Computed values

| Formula | Space group | System | Theory | Remark | Result |
|---|---|---|---|---|---|
| 4H-silicon carbide | P6_3mc, no. 186 | V(Si)–O(i) complex, on the hexagonal site of Si, net spin 0 μB at charge 0 and 1 μB at charge -1 | DFT (r2SCAN) | the same atoms are lower as another defect; the spin is unsure; may be a broken-symmetry spin state; such values missed their lab check | emission linewidth at 0 K for electron capture by the 0 charge state 0.28 eV; luminescence band width at 0 K for capture of a hole by the defect with charge -1 0.39 eV |
| bare Cu(100) | - | reaction MoCl5 → MoCl4* + Cl* (dissociative adsorption), 1.01 nm² cell | rev-vdW-DF2//r²SCAN+rVV10 | not checked against measurements | adsorption energy before reaction, E(adsorbed) − E(separated) -3.17 eV; reaction energy ΔE, separated reactants → product -3.44 eV |
| zinc-blende GaAs | F-43m | Cu on Ga's site next to N on As's site, in its lowest form at each charge | DD-r²SCAN | the spin is unsure | P_min (q = 0), lowest principal value of the elastic dipole tensor Pij (P > 0 for expansion) -18.6 eV; P2 (q = 0), elastic dipole tensor eigenvalue with P1 ≤ P2 ≤ P3 (positive for expansion) -18.6 eV; elastic dipole tensor, max. principal value (q = 0, > 0 for expansion) -9.6 eV |
| the reaction H2O* → OH* + H* on Ru(0001) precovered with 1.9 (Cp) per nm² | - | 1.59 nm² cell | optB88-vdW//rev-vdW-DF2 | not checked against measurements | surface reaction energy ΔE, each adsorbate in its own cell -0.52 eV |
| wurtzite aluminum nitride | P6_3mc, no. 186 | Au(Al), charge 0, spin 1, about C1 symmetry, nucleus: N with 3 Al at 1.86 to 1.89 Å and 1 Au at 2.18 Å, 2.18 Å from the atom with the most spin | r²SCAN on HSE06 geometries | - | ¹⁴N NQCC 4.02 MHz; Voronoi atomic spin population ρ 0.389 electrons |
| cubic zinc selenide | - | In(Zn)–Li(Zn) complex, charge 0, atom: In with 4 Se at 2.55 to 2.60 Å, part of the defect | HSE06 ΔSCF on r²SCAN geometries | such values missed their lab check, which had only other elements | In 3d XPS chemical shift vs. In on the Zn site (q = +1) -0.38 eV |
| polar o-HfO2 with 6.25% of the cations replaced by Mg and 3.12% of the O sites left vacant as compensation | - | (111) film at -2% biaxial strain, one quasi-random Hf30Mg2O62 cell | HSE06 on r²SCAN+rVV10 geometries | not checked against measurements | calculated band-gap energy (counting any defect levels) 5.48 eV |
| Zr2Al2O7 in non-crystalline form | - | one triplet O2 molecule, at one cell's bottleneck, in a ring of 3 Al, 3 Zr and 6 O atoms, centred 0.66 Å from the nearest atom of the undisturbed glass, closest contact O to Zr 2.18 Å | r²SCAN on r²SCAN+rVV10 geometries | not checked against measurements; a learned potential made the glass; bonds of the glass change; the search can miss sites where the gas takes an electron or reacts; for the intact gas, which may also react with the glass | activation energy for permeation, from the gas phase to the top of the easiest path through the glass 3.39 eV; bottleneck energy of the easiest diffusion path through the glass, relative to the most stable site 2.29 eV |
| the reaction Al(C2H5)F* → AlF* + C2H5* on Al-terminated D023-ZrAl3(110) | - | - | harmonic transition-state theory on r²SCAN+rVV10//rev-vdW-DF2 | the same calculation in rev-vdW-DF2 missed its lab check on barriers | log10 kf(200 °C) in s⁻¹ 7.7; log10 kf(300 °C) in s⁻¹ 8.6; log10 kf(400 °C) in s⁻¹ 9.2; log10 of the reverse reaction rate per site in s⁻¹ at unit coverages and 300 °C 12.5 |
| diamond-cubic germanium | Fd-3m, no. 227 | C(Ge)–S(Ge) complex, net spin 1 μB at charge +1 and 0 μB at charge 0 | DD-r²SCAN | such barriers missed their lab check, and real ones can be far lower | classical electron capture barrier at charge +1 from the configuration coordinate diagram 0.36 eV; Marcus barrier for electron capture in charge state +1 0.34 eV; Marcus hole-capture barrier, q = 0 0.05 eV |
| the reaction Ir(C2H4)(acac)* → Ir(acac)* + C2H4* on Ir(100) | - | acac: acetylacetonate | harmonic transition-state theory on r²SCAN+rVV10//rev-vdW-DF2 | the same calculation in rev-vdW-DF2 missed its lab check on barriers | log10 kf(200 °C) in s⁻¹ -0.6; log10 kf(300 °C) in s⁻¹ 1.7; log10 kf(400 °C) in s⁻¹ 3.4; log10 of the reverse reaction rate per site in s⁻¹ at unit coverages and 300 °C 1.9 |
| the aqueous oxidation of the Ge-Si bond of Ge(SiH3)(OH)F-SiH3 (a cluster model of SiGe) by H2O2 | - | 3 further explicit waters, etchant at 1 mol/L, multistep oxidation | ωB97M-V/C-PCM//B3LYP-D4 | this method missed its lab check; in ωB97M-V/SMD it lies below a neighboring minimum, so is no barrier from that side | ΔG‡ of TS2 (Ge–Si scission with 2 H transfers, 25 °C) measured from the separated reactants 62.1 kJ/mol |
| gallium zinc oxide (amorphous, 1 Ga per 5 Zn) | - | Zn atom (bonded to 4 O; 3.98 Å from the defect) at interstitial H (charge -1; as H on metal; nearest metals Zn at 1.5 Å, Zn at 2.0 Å, Zn at 2.7 Å, Zn at 2.8 Å and Zn at 3.0 Å) | DFT (r2SCAN) | not checked against measurements; a learned potential made the glass; usually not the lowest form at this charge; without the cell's charged background, about 0.2 eV higher per unit of positive charge; with the core hole its sign may differ | initial-state Zn 1s core-level binding energy shift relative to the Zn average in the defect-free film -0.23 eV; initial-state chemical shift of the Zn 1s XPS binding energy from the same atom's defect-free value 0.03 eV |
| single S-for-Co substitution 4.1 Å under the mixed Al–Co termination of CoAl(110) | - | - | rev-vdW-DF2 | - | signed vertical distance of S above the clean slab's top atoms -3.60 Å; off-center displacement of S 0.65 Å; shortest S–Al distance 2.28 Å; shortest S–Co distance 2.43 Å; Bader net atomic charge Q(S) -1.50 e; maximum relaxation distance of any host atom 0.46 Å |
| polar orthorhombic (Pca21) Hf0.5Zr0.5O2 with Ge on 6.25% of the cation sites and Ce on 6.25% of the cation sites | - | stress-free, one quasi-random Hf14Zr14Ge2Ce2O64 cell, uniform polarization reversal with oxygen crossing the cation planes, through Pbcm | DFT (PBEsol) | not checked against measurements | ΔEsw (switching barrier) 145.8 meV per formula unit; energy difference between the reversed and initial states at fixed dopant positions -5.4 meV per formula unit; Ps along c (ΔP/2) 76.6 μC/cm2 |
| a-InGaZnO4 with 6.9 surface OH sites per nm² | - | band of the Ga-O stretch of OH bonded to Ga (one mode per cell) at the reacting site after the step O-MoO2Cl* + H2O → O-MoO2(OH)* + HCl (earlier: MoO2Cl2 binds at O-H and loses Cl as HCl), 1.2 nm² cell | r²SCAN+rVV10 | one small patch, and a learned potential made the glass; the product may have lower forms | mean bond length ⟨r⟩ of the stretching bonds 1.863 Å; interatomic force constant along the bond axis, from the Cartesian Hessian 12.7 eV/Å² |
| In-Ga-Zn oxide (amorphous, 1:2:1 metal atomic ratio) | - | In atom (bonded to 6 O; 3.53 Å from the defect) at interstitial H (charge -1; as a hydroxyl; nearest metals Ga at 2.4 Å, Ga at 2.5 Å, In at 3.1 Å, Ga at 3.3 Å and Ga at 3.3 Å) | HSE06 on r²SCAN geometries | such values missed their lab check, which had only other elements; a learned potential made the glass; metals trap two of the electrons, and in HSE06 such forms are almost never as stable as charge +1; includes a lasting rearrangement of the glass | ¹¹⁵In quadrupolar coupling constant C_Q -214 MHz |
| HfZrO4 | Pc | N on O's site next to Ta on Hf's site, an ordered alloy, in its lowest form at each charge | DFT (r2SCAN) | not checked against measurements | E(2−/−) - E_VBM 4.34 eV; pressure dependence of the (-1/-2) level above EV, d(ET − EV)/dP 25 meV/GPa; rate of change with pressure of EC − ET for the (-1/-2) level -12 meV/GPa |
| gas-phase dissociative ionization e⁻ + PtCp2 → PtCp⁺ + Cp + 2 e⁻ | - | - | r²SCAN-D4//ωB97X-D3(BJ) | not checked against measurements; a ground state's spin is unsure | 0 K thermochemical limit for the reaction 10.53 eV |
| In-Ga-Zn oxide (amorphous, 3:1:1 metal atomic ratio) | - | Ga atom (bonded to 4 O; to 5 O without the defect; 3.92 Å from the defect) at an O vacancy (charge 0; the missing O was bonded to 2 In and 2 Zn; nearest metals In at 1.6 Å, In at 1.8 Å, Zn at 2.3 Å, Zn at 2.5 Å and Zn at 3.2 Å) | HSE06 on r²SCAN geometries | such values missed their lab check; a learned potential made the glass; includes a lasting rearrangement of the glass | nuclear quadrupole coupling constant C_Q of ⁷¹Ga -13.7 MHz |
| hydroxylated monoclinic HfO2(-111) slab carrying 2.3 bridging and 2.3 terminal OH groups per square nanometer | - | band of the antisymmetric deformation of CH3 bonded to C (4 modes per cell) at the reacting site after the step O-H* + GaEt3 → O-GaEt2* + C2H6, 1.3 nm² cell | r²SCAN+rVV10 | not checked against measurements; the product may have lower forms | IR intensity per cell with the field normal to the surface 7.8 km/mol |
| hydroxylated α-cristobalite SiO2(101) (single silanols, 4.9 OH/nm²) | - | band of the symmetric C-H stretch of CH3 bonded to Al (2 modes per cell) at the reacting site after the step O-SiMe3* + AlMe3 → O-AlMe2* + SiMe4 (earlier: SiMe3(NMe2) binds at O-H and loses NMe2 as HNMe2), 1.6 nm² cell | r²SCAN+rVV10 | not checked against measurements; the product may have lower forms | IR intensity per cell with the field normal to the surface 0.5 km/mol |
| interstitial H near the interface of amorphous Al2O3 on monolayer WSe2 | - | 3.3 Å into the amorphous Al2O3 from interface 2, bonded to 1 O at charge +1, bonded to 2 Al at charge -1 | r²SCAN+rVV10 | one site in one model; shallow levels aren't counted; includes a wider rearrangement of the stack | thermodynamically stable charge state for a Fermi energy at the VBM of single-layer WSe2 1 e; q_stable (EF = E_CBM of monolayer WSe2) -1 e |
| excess oxygen atom in a-Ti42C17N41 | - | in one cell, at the highest saddle of the easiest endless path, with nearby atoms Ti 1.80, N 2.20, Ti 2.22 Å away, without zero-point energy | DFT (r2SCAN) | not checked against measurements; a cell of the glass isn't fully settled; the settled glass's own saddles weren't calculated, which makes the barrier unsure; for H in metallic glasses such barriers are mostly above the measured ones; a learned potential made the glass | activation energy of permeability (per atom, from triplet-state O2 gas) -1.00 eV; diffusion energy barrier 3.02 eV |
| monoclinic P21/c HfO2 with 3.12% cation-site Be doping and 1.56% of O sites vacant for charge compensation | - | clamped to the polar phase's (111) plane at +2% biaxial strain, in its own lowest orientation, one quasi-random Hf31BeO63 cell | HSE06 on r²SCAN+rVV10 geometries | not checked against measurements | relative energy with respect to the ferroelectric Pca2_1 film -4.9 meV per formula unit |
| Zn substituting for Si at the (131) twin boundary in C54 TiSi2 | - | 1.37 solute atoms per nm², with a the shortest axis and c the longest | PBEsol + Landauer transport | the same calculation in r2SCAN missed its lab check on pure metals' clean boundaries; may not be converged | increase in resistance-area product over the clean boundary -0.1 fΩ m²; Sharvin-corrected specific resistance 1.82 fΩ m²; average reflection probability R 53.1 %; area-normalized Landauer conductance 0.2917 ×10¹⁵ S/m² |
| TiSi | Pnma | free-standing 0.48 nm diameter [001] nanowire, 6 atoms per repeat, as Ti3Si3, in a competing spin state with moments of up to 0.64 μB that sum to 1.71 μB | RPBE on rescaled r²SCAN geometries | partly reconstructed from the ideal cut; functionals differ widely on its moments | total energy per 6-atom cell referenced to the spin configuration whose moments reach 0.56 μB and add up to 1.02 μB 0.026 eV |
| V_N near the Si3N4/Al0.25Ga0.75N interface on the polar faces of Al0.25Ga0.75N | - | 1.5 Å into the amorphous Si3N4 from interface 1, the metal face, (0001), of Al0.25Ga0.75N against Si3N4, at a site bonded to 1 Ga + 2 Si | hybrid DFT (HSE06) | one site in one model; the defect moves or rebonds away from this site | integrated spin density in charge state -1 0.00 Bohr magnetons; shortest distance between Si atoms on opposite sides of the vacancy, charge state -1 2.44 Å |
| reaction MoCp2Cl2* + SiH3* → MoCp2Cl* + SiH3Cl* on Mo(110) | - | - | harmonic transition-state theory on r²SCAN+rVV10//rev-vdW-DF2 | the same calculation in rev-vdW-DF2 missed its lab check on barriers; an adsorbate's ring lies on the surface, and has nearly left its metal; the barrier may be far too high, as the path may not begin at the reactant's lowest pose; only an estimate, as no saddle converged | log10 of the reverse reaction rate per site in s⁻¹ at unit coverages and 300 °C -22.4 |
| rhombohedral barium titanate | - | P(O) | hybrid DFT (HSE06) | - | shortest P–O bond length, q = +7 1.52 Å; P dopant offset from the lattice site at q = +7 1.07 Å; shortest P–O bond length, q = +5 1.54 Å; P dopant offset from the lattice site at q = +5 1.52 Å; shortest P–O bond length, q = +3 1.63 Å; P dopant offset from the lattice site at q = +3 1.19 Å |
| β-Si3N4(0001) covered with NH2 (6.0 nm⁻²) and NH (6.0 nm⁻²) | - | band of the Si-N stretch of NH2 bonded to Si (mixed with the motion of the slab's own bonds; 4 modes per cell) at the reacting site after the step Mo(CO)6 → Mo(CO)5* + CO, 1.5 nm² cell | DFT (PBEsol) | such values missed their lab check in r2SCAN+rVV10; the product may have lower forms | harmonic vibrational frequency (intensity-weighted average) 830 1/cm |
| OH on Sb's site in free-standing monolayer antimonene (buckled honeycomb) | - | - | rev-vdW-DF2 | - | ground-state charge for electron chemical potential at midgap 0.00 e |